First-principles data

monoclinic K$_{3}$CeSb$_{2}$S$_{8}$ (P2$_{1}$/c)
functional: DFT-HSE06
net spin moment: 0.07 μ_B/atom